DFT results

Task: estimate the r²SCAN+D3(BJ) result for a P_{S} center (next to 3 Mo) in MoZrS₄ (space group P-6m2, #187) (1 out of 16).
Answer: DOS within ~0.4 eV of E_F 0.226 states/eV per atom

Task: estimate the DFT-PBE result for a Zn_{As} center in ordered Fe₂As₀.₅P₀.₅ (space group P4mm, #99) (x_Zn = 12.5%) (remark: not the ground state).
Answer: DOS within ~0.4 eV of E_F 0.979 states/eV per atom, electron spin polarization in an energy window around E_F -58.52 %, net spin magnetic moment per cell 50.22 μ_B and largest on-site spin moment 2.393 μ_B